DFT results

Q: What does r²SCAN+SOC give for MgIn (P4/mmm) (remark: not checked against measurements)?
A: The squared Drude plasma frequency (ħω_p)² along a is 94.5 eV² and the ħ²ω_p² (Drude, E ∥ c) is 81.8 eV².

Task: estimate the LDA on r²SCAN+rVV10 geometries result for a short-circuited Mo(110)/wurtzite AlN(0001)/Mo(110) capacitor (12-cation-layer monodomain film, abrupt interfaces, body-centered cubic molybdenum strained to match) (remark: not checked against measurements).
Answer: through-thickness electric field in the film (positive along P, negative against it) 2.1 MV/cm

Task: estimate the rev-vdW-DF2//r²SCAN+rVV10 result for the reaction N2H4 → NH2* + NH2* (dissociative adsorption) on adsorbate-free Ru(0001) (1.01 nm² surface cell) (remark: r2SCAN+rVV10 missed its lab check on barriers).
Answer: E_a (relative to the adsorbed state) 0.31 eV, transition-state energy relative to the separated reactants -1.40 eV and reverse activation energy 1.91 eV

Q: What does DFT (r2SCAN) give for an O vacancy in amorphous Ga2O3 (180-atom sample no. 7, Fermi level at the conduction band minimum, against ½O2) (remark: a learned potential made the glass; not checked against measurements; corrected for the glass's own relaxation)?
A: The site-minimum formation energy, charge 0 is 2.81 eV.

Task: estimate the rev-vdW-DF2 result for the elementary step CH₃CH(CH₃)O* → CH₃CHCH₃* + O* on the Al-terminated (110) surface of γ-TiAl (remark: not checked against measurements).
Answer: ΔE of reaction with adsorbates at infinite separation -0.85 eV

Q: What does transition-state theory on r²SCAN+rVV10 give for Mo(CO)6 adsorbed on a full inhibitor layer of butanoic acid (bound by nPrCOOH → C4H7O* + O* + ½ H2; 3.9 per nm²), less one molecule per cell, on clean molybdenum (110) surface (1.54 nm² surface unit cell, gas-phase pressure of 10 Pa) (remark: not checked against measurements; it binds more strongly between the inhibitors; rates may be too high at low temperature; with estimated vibrations)?
A: The common logarithm of the fraction of sites occupied by the intact molecule at equilibrium at 250 °C, disregarding reactions is -6.5.

Task: estimate the ωB97M-V//PBE0-D3(BJ) result for the gas-phase reaction SbH2(iBu) → SbH + isobutane (remark: not checked against measurements; the products need a change of spin).
Answer: single-step barrier height in enthalpy at 298 K 178.4 kJ/mol, Δ‡G (one step, 298 K, 1 bar) 178 kJ/mol, Δ‡G (one step, 500 K, 1 bar) 179 kJ/mol and Δ‡G (one step, 700 K, 1 bar) 179 kJ/mol

Q: What does r²SCAN with half a core hole give for an O atom (neighbours Zn at 1.85 Å (which has 3 O), Ga at 1.92 Å (4 O), Zn at 2.14 Å (4 O), In at 2.41 Å (6 O); 1.92 Å from the defect) at an O vacancy (charge +2; the missing O was bonded to 1 Ga and 2 Zn; nearest metals Zn at 2.0 Å, Zn at 2.0 Å, Ga at 2.6 Å, Ga at 2.9 Å and In at 3.7 Å) in amorphous form of InGaZnO₄ (broadened by 1 eV, energy scale aligned to the experimental peak of ZnO) (remark: not checked against measurements; a learned potential made the glass; includes a lasting rearrangement of the glass)?
A: The σ_peak (O K-edge absorption, 1st of 3 peaks) is 1.33 Mb, the cross section at the 2nd of 3 maxima in the O K-edge NEXAFS is 0.87 Mb and the maximum cross-section of the 3rd of 3 peaks in the O K-edge absorption spectrum is 0.78 Mb.

Q: What does hybrid DFT (HSE06) give for O-doped wurtzite Ga₀.₇₅Sc₀.₂₅N with O on 6.25% of anion sites and charge-compensating vacancies on 2.08% of cation sites (fully relaxed Ga₃₅Sc₁₂N₄₅O₃ supercell, one special quasi-random structure) (remark: not checked against measurements)?
A: The a-axis length is 3.274 Å and the c-axis lattice constant is 5.200 Å.

Task: estimate the B2GP-PLYP-D3(BJ)//ωB97X-D3(BJ) result for gaseous Mo(CO)4(CNMe) (name: tetracarbonyl(methyl isocyanide)molybdenum) (remark: not checked against measurements).
Answer: ionization energy (adiabatic) 7.56 eV, electron affinity at the fixed neutral geometry 1.17 eV, EA_ad 1.46 eV and vertical photodetachment energy of the anion 1.89 eV

Task: estimate the r²SCAN+rVV10 result for the reaction Si-O + H2 → Si-H + H-O of one molecule with one Si-O bond in amorphous SiO₂ network (at one 1.64 Å bond picked for a low product, with the attacked Si bonded to 4 O, and the leaving O to 2 Si at an angle of 157° to the bond, in the product) (remark: a learned potential made the glass).
Answer: q_Bader(attacked Si) 3.11 e, Bader charge of the leaving oxygen -1.48 e, Bader charge q of the attacking H from the incoming molecule -0.64 e and transferred-H Bader charge 0.67 e

Task: estimate the ωB97M-V//ωB97X-D3(BJ) result for the fragmentation of gaseous NbCl₃⁺ to NbCl₂⁺ and a neutral Cl atom (remark: not checked against measurements).
Answer: ΔE_diss(0 K) 4.24 eV